compound; case; method; remark; doped-to-undoped conduction band velocity ratio at the filling level for one electron per dopant, corrected for supercell band folding; spectral weight of the unfolded conduction band at the level corresponding to one electron per dopant [%]; Ga-projected weight of the conduction band at the E_F expected for one electron per dopant [%]; projected weight of the undoped conduction band on the atom to be replaced, at the level one electron per dopant would reach [%]
InAs (F-43m) at a substitutional Ga doping level of 2.8×10²⁰ cm⁻³ (In-site dopant fraction x = 1.56%); periodic dopant array, charge state q = 0, cell fixed to the undoped r2SCAN+rVV10 lattice, no SOC; TASK on r²SCAN geometries; not checked against measurements; 1; 99; 1.9; 0.9